Simulation summary

PET-OMat-S (machine-learned potential) run on hexagonal MgTa₃B₈ (P6/mmm) finished: formation energy = -0.6 eV atom⁻¹
r2SCAN run on cubic Fe₇Ga (Fm-3m) finished: magnetization M = 2.4 Bohr magnetons per atom
PET-OMat-S+D3(BJ) (machine-learned potential) run on monoclinic ScBiO₄ (P2/c) finished: V/N = 13 A^3/atom
HSE06+D3(BJ) run on rhombohedral ordered GaSe₀.₅S₀.₅ (R3m) finished: calculated band gap Eg = 2.1 eV
DD-r2SCANH run on rhombohedral Sc₄In₃N₇ (R3m), under uniaxial strain of -1.5% in the [0001] direction finished: calculated band gap Eg = 2.0 eV
optB88-vdW run on Pt2S2SeTe (Pm), +2.25% shear strain between [010] and [100] finished: DOS near EF (about ±0.2 eV) = 0.193 states/eV per atom, energy difference ΔE with respect to the unstrained lattice = 0.929 meV atom⁻¹, tangential stress = 0.604 GPa
HISS+SOC run on rhombohedral ordered Cd₀.₈Zn₀.₂S₀.₈Se₀.₂ (R3m), +2.4% biaxial strain parallel to (0001) finished: calculated band gap Eg = 2.4 eV
HSE06 run on tetragonal Ti₃AuZn₂ (P4mm) finished: formation energy = -0.2 eV atom⁻¹
PBEsol run on hexagonal Mg₂ZnBN₃ (P6₃/mmc) finished: elastic tensor component C13 = 58.90 GPa, elastic tensor component C33 = 252.7 GPa, elastic tensor component C44 = 21.99 GPa, Poisson's ratio νH in the Hill approximation = 0.348, polycrystalline P-wave velocity = 7.191 km s⁻¹, polycrystalline transverse sound velocity = 3.473 km s⁻¹
HSE06 run on cubic MgNiCuZn (F-43m) finished: bulk modulus = 102 GPa
r2SCAN run on rhombohedral Hf₂AlC (R-3m), lattice fixed to that of Hf₂GaC finished: lowest q = 0 optical phonon frequency ν_opt (minus sign if imaginary) = 134.6 cm⁻¹
PBEsol run on orthorhombic HfO₂ (Pca2₁), +2.4% shear, axes [100] and [010] finished: lowest q = 0 optical phonon frequency ν_opt (minus sign if imaginary) = 118.5 cm⁻¹, average electronic part of the relative permittivity = 5.133, zero-frequency electronic refractive index (directional average) = 2.266; vs lab value: unstrained HfO2 (phase not stated): electronic permittivity = 4 (from refractive index squared), refractive index = 1.95 (infrared)
LDA run on ZrPtCoAl (F-43m) (remark: not the ground state; doubtful) finished: V/N = 15 A^3/atom
r2SCAN run on cubic Mn₂IrIn (F-43m) (remark: not the ground state) finished: calculated band gap Eg = 0.0 eV
r2SCAN run on monoclinic ordered Ba₀.₂₅Ca₀.₇₅ZnGe (C2/m), under uniaxial strain of -1.6% in the [001] direction finished: DOS near EF (about ±0.4 eV) = 0.198 states/eV per atom, energy difference ΔE with respect to the unstrained lattice = 2.461 meV atom⁻¹, uniaxial tensile stress (negative in compression) = -2.138 GPa
PET-MAD-S 1.6 (machine-learned potential) run on hexagonal ordered Hf₀.₅Zr₀.₅N (P6₃/mmc) finished: formation energy = -2.0 eV atom⁻¹
WC run on VPt (P4/mmm), +2% biaxial strain in the (001) plane (remark: without LO-TO splitting) finished: highest Γ-point phonon frequency = 214 cm⁻¹
MACE-MPA-0 (machine-learned potential) run on Sr2CuZn (R3m) finished: V/N = 33 A^3/atom
HISS run on tetragonal BaSe₂S (P-42₁m) finished: elastic tensor component C13 = 19.17 GPa, elastic tensor component C33 = 55.93 GPa, elastic tensor component C44 = 20.10 GPa, Poisson's ratio νH in the Hill approximation = 0.259, polycrystalline P-wave velocity = 3.498 km s⁻¹, polycrystalline transverse sound velocity = 1.995 km s⁻¹
HSEsol run on monoclinic LaPd₂Sn₂ (C2/m) finished: DOS near EF (about ±0.2 eV) = 0.416 states/eV per atom
PBEsol run on tetragonal LaPtP (I4₁md) finished: room-temperature resistivity = 86 μΩ·cm
HSE06 run on orthorhombic ordered SrAuAs₀.₇₅P₀.₂₅ (Imm2), -1% biaxial strain parallel to (001) finished: V/N = 26 A^3/atom
PBEsol run on trigonal LiInTe₂ (P-3m1), under 6 GPa pressure (remark: without LO-TO splitting) finished: highest Γ-point phonon frequency = 321 cm⁻¹
HSE06+D3 run on monoclinic NO₂, under 4 GPa pressure finished: calculated minimum direct energy gap = 4.199 eV
HSE06 run on rhombohedral ordered GaP₀.₈As₀.₂ (R3m) finished: formation energy = -0.5 eV atom⁻¹
PBEsol run on monoclinic Ge₃SSe₂ (C2/c) finished: average nearest-neighbor distance at the 6-coordinate Ge site = 2.745 Å
r2SCAN run on rhombohedral ordered CoPSe₀.₂₅S₀.₇₅ (R3), +1.2% biaxial strain parallel to (10-10) finished: calculated minimum direct energy gap = 1.538 eV
BLYP run on hexagonal ordered Sn₀.₅Ge₀.₅ (P6₃mc) finished: alloy formation energy referenced to the P63/mmc phases of germanium and tin = 24.94 meV atom⁻¹
HSE06 run on monoclinic Cu₂HgSnSTe₃ (Cm) (remark: doubtful) finished: calculated band gap Eg = 0.5 eV
rVV10 run on tetragonal ordered Ta₀.₅Nb₁.₅Se (P4mm) finished: formation energy = -0.5 eV atom⁻¹
rVV10 run on trigonal VTe₂ (P-3m1) finished: lowest q = 0 optical phonon frequency ν_opt (minus sign if imaginary) = 97.77 cm⁻¹
PBEsol run on orthorhombic In₂B₃As₃Sb₂ (Imm2), under 16 GPa pressure (remark: doubtful: the k-mesh, or the interpolation on it, may be too coarse) finished: unit-cell parameter a = 3.193 Å, unit-cell parameter c = 30.24 Å, average nearest-neighbour interatomic distance = 2.123 Å, average nearest-neighbor distance at the 4-coordinate In site = 2.677 Å